{"formula": "gas-phase dissociative ionization e⁻ + GeMeI → GeMe + I⁺ + 2 e⁻", "xc": "B2GP-PLYP-D3(BJ)//ωB97X-D3(BJ)", "remark": "not checked against measurements", "thermodynamic threshold energy at 0 K [eV]": 13.20}
{"formula": "gas-phase reaction Hf(CH3)2Cp2 + SiF(OH)(OSiH3)2 → Hf(OSiF(OSiH3)2)(CH3)2Cp + CpH", "case": "second reactant: a molecular model of a silanol beside a fluoride; surface modeled: silica", "xc": "ωB97M-V//ωB97X-D3(BJ)", "Eckart κ(T) for the highest transition state at T = 100 °C": 3, "Eckart κ(T) for the highest transition state at T = 200 °C": 1.9, "Eckart κ(T) for the highest transition state at T = 300 °C": 1.5, "Eckart κ(T) for the highest transition state at T = 400 °C": 1.4}
{"formula": "asymmetric 43.1° grain boundary (3 -15 5)/(13 -9 3) (Σ37) in CsCl-type NiAl", "xc": "PBEsol + Landauer transport", "remark": "the same calculation in r2SCAN missed its lab check on pure metals' clean boundaries; may not be converged", "area-normalized resistance [fΩ m²]": 0.912, "mean electron reflection probability for incidence from the (3 -15 5) grain [%]": 47.6, "mean electron reflection probability for incidence from the (13 -9 3) grain [%]": 49.2, "Landauer conductance per unit cross-sectional area [×10¹⁵ S/m²]": 0.5307}
{"formula": "hydrogen-terminated silicon (111) with one Si-H bond per top-layer atom", "case": "etch step (*Si)3Si• + PF5(g) → (*Si)3SiF + PF4(g) (the dangling bond taking F from PF5), simulation box with 1.15 nm² in-plane area", "xc": "transition-state theory on r2SCAN+rVV10", "remark": "this method missed its lab check on barriers; semilocal DFT tends to lower or remove radicals' barriers", "log10 reaction rate (s⁻¹ per free site, from gas, 1 Torr, 25 °C)": -7.9, "log10 reaction rate (s⁻¹ per free site, from gas, 1 Torr, 250 °C)": -3.4, "log10 reaction rate (s⁻¹ per free site, from gas, 1 Torr, 600 °C)": -0.7, "log₁₀ of the surface reaction rate constant k (s⁻¹) from the adsorbed state at 25 °C": -0.2, "log₁₀ of the surface reaction rate constant k (s⁻¹) from the adsorbed state at 250 °C": 5.4}